First-principles data

Formula  Symmetry  System  Functional  Result
Sn4Se3Te  Cmmm  +2.4% biaxial strain in the (010) plane  mBEEF  cell volume per atom 29.7 Å3/atom
Ag2F3  P4/mmm  -  r2SCAN  E_f -1.16 eV/atom